ordered Mg₀.₅Zn₀.₅O (space group R3̄m), biaxially strained by +2% in the (0001) plane, cell otherwise fixed by CHGNet 0.3.0 (machine-learned potential) → E(ε) − E(0) 8.765 meV per atom, average of the two in-plane principal stresses (tension taken as positive) 6.747 GPa
Al₂Ga₂InYN₆ (space group Cm) by DFT-LDA → calculated energy band gap 1.69 eV
WN (space group P6₃/mmc), biaxially strained by +3% in the (0001) plane, cell otherwise fixed by DFT-LDA → density of states within about 0.2 eV of the Fermi energy 0.343 states/eV per atom
Sb₂Se₂Te, atomically thin sheet, biaxial strain ε∥ = +4.5% by PET-OMAD-S (machine-learned potential) (remark: without LO-TO splitting) → highest optical phonon frequency at Γ 174 cm^-1